First-principles data

amorphous SiO2 with 2.1 OSiMe3 and 2.1 OH per nm², band of the O-H stretch of hydrogen-bonded OH bonded to Si (one mode per cell), 1.5 nm² cell; GGA-PBEsol (remark: one small patch, and a learned potential made the glass); average length of the bonds undergoing the stretching vibration 0.988 Å